Calculated properties

| Compound | Space group | Method | Electronic density of states near the Fermi level (within about 0.2 eV) [states/eV per atom] |
|---|---|---|---|
| AsCu3SSe3 | R3m | DFT-LDA | 0.377 |
| Al3CuRh2W2 | P4mm | rMS-RPBEl | 0.511 |
| Co2MnSn4 | R-3m | BLYP | 0.402 |
| N2SSc3 | Immm | TPSS | 0.229 |